Computed values

According to r²SCAN, CsCl-type VTc has a density of 9.10 g cm⁻³, an energy above the lowest-energy combination of other phases of -96 meV/atom, an energy of cohesion of 5.92 eV atom⁻¹ and a density of states at the Fermi level of 0.32 per eV per atom.
According to GGA-PBEsol, Mn3Ni2Be20Al5 (C2) has a density of 3.69 g cm⁻³, an energy above the lowest-energy combination of other phases of -38 meV/atom and a density of states at the Fermi level of 0.32 per eV per atom.